Calculated properties

formula  symmetry  case  functional  remark  result  experimental value
ReMo2TaSe8  Pmm2  -  r2SCAN+rVV10  -  a 3.366 Å; length of lattice vector b 12.70 Å; length of lattice vector c 5.788 Å  -
(100) Pd2LuSi surface  Pnma  10.7 Å thick  EV93  -  work function 3.96 eV  -
MoTaHf2Si2  Pmc21  neutral Ta self-interstitial, relative to the pure elements, supercell of 24 atoms  r2SCAN  -  energy of formation 7.07 eV  -
Pd2Co3  P63/mmc  In-for-Pd substitution, In doping level: 25%  TM  -  electronic density of states near the Fermi level (within about 0.4 eV) 0.930 states/eV per atom; spin polarization P close to the Fermi level -62.86 %; total magnetization of the cell 11.43 μ_B; highest spin magnetic moment among all atomic sites 1.991 μ_B  -
(11-20) Zn2CdMgTe4 surface  R3m  8.8 Å thick  r2SCAN+D3(BJ)-ATM  doubtful: it includes the strain energy of another functional's geometry  surface energy 0.38 J m-2  -
CuNi2PdSc4  R-3m  neutral Pd vacancy, 32-atom supercell  r2SCAN  -  mean outward displacement of first-shell atoms from the defect site -0.075 Å; displacement d_max of the most displaced host atom 0.078 Å  -
orthorhombic MgSiN2  Pna21  Cl substituting for N (site 2 of 2), 1 in 16  optB88-vdW  -  calculated largest spacing between adjacent energy levels near the Fermi level 2.497 eV; calculated highest occupied to lowest unoccupied eigenvalue gap 1.263 eV  undoped MgSiN2 (Pna21): band gap = 5.6 eV (X-ray emission and absorption)
(010) Zn3MgSeTe3 surface  Cm  6.4 Å thick  BEEF-vdW  doubtful: it includes the strain energy of another functional's geometry  surface energy 0.28 J m-2  -